crystal  system  theory  remark  CBM depth below vacuum [eV]
SnSSe  ultrathin sheet, biaxially strained in plane by +3%  PBE  doubtful  5.25